First-principles data

We ran r²SCAN+U on NiTeO₄ [P-42₁m] and found that its degree of spin polarisation of a current flowing in the best direction is 0.0 %, its max. AM spin splitting is 0.00 eV, its avg. altermagnetic splitting ΔE_avg is 0.000 eV and its energy by which the lowest altermagnetic ordering is favored over its best non-AM competitor is -7.6 meV per magnetic atom. We ran r2SCAN meta-GGA on Ba₂MnFeO₆ [R-3m] and found that its mean atomic volume is 12.9 Å³ per atom. We ran r2SCAN meta-GGA on Ti₃NiSi₈ [Amm2] and found that its mean atomic volume is 14.3 Å³ per atom. When Ir₂FeAl [P4/mmm] is calculated with r2SCAN meta-GGA, the heat of formation is -0.60 eV per atom. Measurements on SiC (4H, P63mc) find a density of 3.211 g/cm³. Measurements on SiC (phase not stated) find a cohesive energy of 6.34 eV per atom. We ran r2SCAN meta-GGA on SiC [Pbam] and found that its crystal density is 3.16 g cm⁻³, its energy above the convex hull of competing phases is 57 meV per atom and its energy of cohesion is 6.38 eV per atom. We ran r2SCAN meta-GGA on NaInSn₂ [P2₁2₁2₁] and found that its heat of formation is -0.21 eV per atom. When Sr4Pt5Ge3 [R3] is calculated with r2SCAN meta-GGA, the magnetic moment is 0.00 Bohr magnetons per atom. We ran r2SCAN meta-GGA on Ni2Mn3O8 [R-3m] and found that its magnetic moment is 0.69 Bohr magnetons per atom. We ran r2SCAN meta-GGA on YbNiIn2 [Cmcm] and found that its magnetic moment is 0.00 Bohr magnetons per atom. We ran DFT (PBE) on La3Ti4O12 [Amm2] and found that its B_0 is 171 GPa. We ran DFT (PBE) on Sc₅Pd₂Pt₈Al₅ [I4/m] and found that its heat of formation is -1.08 eV per atom. When Mn₃O₅ [P2/m] is calculated with r²SCANh, the band gap calculated with the r2SCANh hybrid functional is 1.68 eV and the difference between the direct and fundamental band gaps (r2SCANh) is 0.13 eV. We ran r²SCAN+D4 on GaGe2Br7 [P-1] and found that its crystal density is 3.95 g cm⁻³ and its energy above the convex hull of competing phases is 5 meV per atom. We ran r2SCAN meta-GGA on CaYbO2 [R-3m] and found that its mean atomic volume is 13.7 Å³ per atom. When Li₅Ni₃O₈ [C2/m] is calculated with r2SCAN meta-GGA, the magnetic moment is 0.00 Bohr magnetons per atom. We ran r²SCAN+U on Cs5Co2F12 [Cmmm] and found that its calculated electronic band gap is 1.00 eV.